{"compound": "Sc₂Pd₃Au₄", "space_group": "No. 12", "method": "r2SCAN meta-GGA", "ΔE_f [eV atom⁻¹]": -0.72}
{"compound": "CaMnCl₄", "system": "substitutional Al impurity at the Mn site (Al_Mn) in a sheet, 1 in 6", "method": "r²SCAN+rVV10", "total spin moment m_s of the cell [Bohr magnetons]": 24, "maximum spin magnetic moment on a single atom [Bohr magnetons]": 4.550}